Simulation summary

Within r²SCAN+rVV10, monoclinic HfLaSbO6 in No. 15 is found to have a magnetic moment of 0.00 Bohr magnetons per atom. Within r²SCAN, orthorhombic Fe2MnN3 in No. 44 is found to have a magnetic moment of 0.00 Bohr magnetons per atom. Within r²SCAN, orthorhombic TiZr2O6 in No. 19 is found to have a magnetic moment of 0.00 Bohr magnetons per atom. tetragonal Mn7As3 in No. 129 was studied in r²SCAN+rVV10, where its magnetic moment equals 0.31 Bohr magnetons per atom. Ba3Mn4Cd2As4 in I4/mmm was studied in r²SCAN, where its magnetic moment equals 0.00 Bohr magnetons per atom. Within r²SCAN+U, rhombohedral NiMgCu3Li3O8 in No. 166 is found to have a magnetic moment of 0.50 Bohr magnetons per atom. cubic InRhCoTi in No. 216 was studied in r²SCAN, where its magnetic moment equals 0.00 Bohr magnetons per atom. Within r²SCAN+U, MnAuF3 in Pmma is found to have a magnetic moment of 0.00 Bohr magnetons per atom. Within r²SCAN, monoclinic Ti4Cr2La9N18 in No. 12 (remark: the magnetic order is undecided) is found to have a magnetic moment of 0.02 Bohr magnetons per atom. tetragonal AlMn2SrAsO3 in No. 107 was studied in r²SCAN, where its magnetic moment equals 0.00 Bohr magnetons per atom. rhombohedral WTi3N6 in No. 148 was studied in r²SCAN, where its magnetic moment equals 0.00 Bohr magnetons per atom. monoclinic HgCuCl4 in No. 14 was studied in r²SCAN+rVV10 (remark: the magnetic order is undecided), where its magnetic moment equals 0.17 Bohr magnetons per atom. Within r²SCAN, trigonal Zn2Ag2O5 in No. 164 is found to have a magnetic moment of 0.00 Bohr magnetons per atom. ZnPtO2 in Pmn21 was studied in r²SCAN, where its magnetic moment equals 0.00 Bohr magnetons per atom. Within r²SCAN, hexagonal Mn3V2Ge in No. 194 is found to have a magnetic moment of 0.61 Bohr magnetons per atom. Within r²SCAN+rVV10, trigonal TaGaPtTe5 in No. 157 (remark: the magnetic order is undecided) is found to have a magnetic moment of 0.00 Bohr magnetons per atom.